ordered NiGe0.25Si0.75 (R3, #146), (0001) in-plane biaxial strain of +1% by GGA-PBEsol => cell length a 6.427 angstrom, c 7.814 angstrom, ρ 6.981 g/cm³, average nearest-neighbor distance 2.366 angstrom, minimum distance from Ni to its nearest neighbors 2.355 angstrom, longest Ni–X distance (X = first-shell neighbor) 2.845 angstrom
ε-FeSi (P213), -1% biaxial strain in the (111) plane by r²SCAN => cell length a 4.383 angstrom, ρ 6.621 g/cm³, average nearest-neighbor distance 2.248 angstrom, minimum distance from Fe to its nearest neighbors 2.243 angstrom, longest Fe–X distance (X = first-shell neighbor) 2.712 angstrom, strain perpendicular to the (111) plane 0.537 %; vs expt.: unstrained FeSi (FeSi type (B20), P213): a = 4.476 Å; unstrained FeSi (P213): density = 6.1 g/cm³
NaRb3H4 (Pmmm), Pmmm order by r²SCAN => cell length a 3.985 angstrom, lattice parameter b 5.814 angstrom, c 8.225 angstrom, ρ 2.470 g/cm³, average nearest-neighbor distance 2.771 angstrom
MoTaSnSe6 (P3m1), at 4 GPa by PBE+D3(BJ) => cell length a 3.493 angstrom, c 17.38 angstrom, ρ 7.861 g/cm³, average nearest-neighbor distance 2.597 angstrom, average distance from the Mo site to its 6 nearest neighbors 2.560 angstrom
BaNi2AsSb (I4mm, #107), +3% [001] uniaxial strain by GGA-PBEsol => cell length a 4.229 angstrom, c 11.84 angstrom, ρ 7.081 g/cm³, average nearest-neighbor distance 2.595 angstrom, minimum distance from Ni to its nearest neighbors 2.338 angstrom, longest Ni–X distance (X = first-shell neighbor) 2.498 angstrom
Hf2Zr2C3N (R-3m) by GGA-PBEsol => cell length a 3.265 angstrom, c 31.95 angstrom, ρ 9.956 g/cm³, average nearest-neighbor distance 2.279 angstrom, minimum distance from C to its nearest neighbors 2.247 angstrom, longest C–X distance (X = first-shell neighbor) 2.362 angstrom
PtPdSi2 (Pmc2_1, #26), +2% [001] uniaxial strain by r²SCAN => cell length a 3.505 angstrom, lattice parameter b 6.021 angstrom, c 5.713 angstrom, ρ 9.853 g/cm³, average nearest-neighbor distance 2.433 angstrom, minimum distance from Pd to its nearest neighbors 2.441 angstrom
In4SbAs2P (P-42m, #111), (110) in-plane biaxial strain of -3% by GGA-PBEsol => cell length a 6.143 angstrom, c 5.947 angstrom, ρ 5.646 g/cm³, average nearest-neighbor distance 2.589 angstrom, minimum distance from As to its nearest neighbors 2.609 angstrom, longest As–X distance (X = first-shell neighbor) 2.637 angstrom